Formula; Symmetry; System; Theory; Nearest-neighbour Pd–O distance, charge state -4 [angstrom]; Displacement of Pd from the lattice site in charge state -4 [angstrom]
ZrSiO4; I41/amd; Pd on Si's site; DFT (r2SCAN); 1.99; 0.87